{"formula": "In₃Ga₄P₄As₃", "sg": "No. 160", "case": "-3% biaxial strain parallel to (0001)", "xc": "HSE06", "V/N [Å3/atom]": 22.8}
{"formula": "Ge₃Sn₈C", "sg": "No. 156", "xc": "PBEsol", "V/N [Å3/atom]": 28.5}